First-principles data

## orthorhombic LiCr₃O₈ (No. 58), Be on the Li site, 1 in 4
DFT (r2SCAN) results
remark: not the ground state; doubtful
substitution energy: 0.2 eV

## rhombohedral ordered AlP₀.₇₅As₀.₂₅ (No. 160), Te on the P site (site 2 of 3), 1 in 12
MACE-MPA-0 (machine-learned potential) results
substitution energy: 0.9 eV

## W2SnS6 (P3m1), As substituting for S (site 3 of 6), 1 in 24
PBE+D3(BJ) results
substitution energy: 1.7 eV

## trigonal ScGe₂SbTe₅ (No. 156), Bi on the Ge site (site 2 of 2), 1 in 8
DFT (LDA) results
remark: doubtful: it includes the strain energy of another functional's geometry
substitution energy: 0.6 eV

## FeSi-type AuBe, In on the Au site, 1 in 16
DFT-PBEsol results
remark: doubtful
substitution energy: 0.7 eV

## rhombohedral Pb₃CdTe₄ (No. 166), Sb on the Cd site, 1 in 4
RPBE results
remark: doubtful: it includes the strain energy of another functional's geometry
substitution energy: 0.9 eV

## tetragonal ordered Cd₀.₅Hg₀.₅S (No. 115), Zn on the Cd site, 1 in 8
revPBE+D3(BJ) results
remark: doubtful: it includes the strain energy of another functional's geometry
substitution energy: -0.3 eV

## orthorhombic ordered Mg₀.₁₂₅Zn₀.₈₇₅O (No. 38), Al on the Zn site (site 3 of 4), 1 in 14
DFT-PBEsol results
substitution energy: -2.8 eV

## cubic ordered Hf₀.₇₅Zr₀.₂₅N (No. 221), S on the N site (next to 4 Hf and 2 Zr), 1 in 16
SCAN results
remark: doubtful: it includes the strain energy of another functional's geometry
substitution energy: 3.0 eV

## orthorhombic TiSi (No. 65), In on the Si site, under +0.8% of biaxial strain in the (010) plane, 1 in 16
MACE-MPA-0 (machine-learned potential) results
substitution energy: 1.3 eV

## HfTi3O8 (C222), Cl substituting for O (site 2 of 3), 1 in 24
DFT (LDA) results
remark: doubtful: it includes the strain energy of another functional's geometry
substitution energy: 3.1 eV

## Mg5ZnO6 (Cmmm), Au substituting for Mg (site 3 of 3), 1 in 20
PW91 results
remark: doubtful: it includes the strain energy of another functional's geometry
substitution energy: 7.8 eV